Computed values

* ScCrRh4Al2 (P4/mmm, No. 123): r²SCAN magnetic moment per atom 0.00 μ_B/atom
* CaAg4Ge2 (Cmmm): r²SCAN lightness (L*) 79, CIELAB a* (+ red, − green) 0.00, yellowness (b*) 2, C* (CIELAB color) 2
* DyNi4B (P6/mmm): r²SCAN Fermi-level density of states 0.37 per eV per atom
* BaIr6Al12 (R-3m, No. 166): r²SCAN average Bader charge of Ba 1.23 e, average Bader charge of Ir -3.91 e, average Bader charge of Al 1.85 e